formula & space group & system & theory & remark & result \\
\hline
Ta$_3$VO$_{10}$ & Pm, #6 & (001) plane strained biaxially by +3.6% & GLLB-SC & doubtful & mean electron effective mass 4.08 electron masses \\
NbIr$_2$ & P6$_4$22, #181 & under 4.5 GPa & GGA-PBE & - & lattice constant a 4.865 Å; lattice constant c 6.856 Å; density 16.92 g/cm³; mean distance to the nearest neighbour 2.678 Å; mean distance from the Ir site to its 10 nearest neighbours 2.759 Å \\
In4PAs2Sb & R3m & +1% biaxial strain in the (0001) plane & GFN1-xTB (tight binding) & - & energy relative to the unstrained cell 1.395 meV/atom; mean in-plane stress, positive in tension 0.782 GPa \\
BSbO$_4$ & I4$_1$/amd, #141 & - & GGA-PBEsol & - & lowest optical phonon at the zone centre (negative if imaginary) 135.5 cm⁻¹; mean electronic relative permittivity 4.530; long-wavelength refractive index (mean over directions) 2.128 \\
IrCo$_2$Al & Immm, #71 & uniaxial strain ε = -1% along [100] & GGA-PBEsol & - & net magnetic moment 0.83 μB per atom \\
Ru$_2$PtAg & P3m1, #156 & under 8 GPa & r²SCAN & - & change in volume -3.139 % \\
W4Nb & I4/mmm & - & GGA-PBE & - & density of states within about 0.2 eV of the Fermi level 0.350 states/eV per atom; Drude plasma energy (mean over directions) 5.939 eV; Drude plasma energy (in the basal plane) 6.097 eV; Drude plasma energy (along c) 5.610 eV; resistivity times mean free path, ρλ (mean over directions) 12.33 10⁻¹⁶ Ω m²; resistivity times mean free path, ρλ (in the basal plane) 11.69 10⁻¹⁶ Ω m² \\
Sr$_2$N & R$\bar{3}$m, #166 & +1% [0001] uniaxial strain, lateral dimensions fixed & PET-OMAD-S (machine-learned potential) & - & energy relative to the unstrained cell 0.164 meV/atom; uniaxial stress, positive in tension 0.171 GPa \\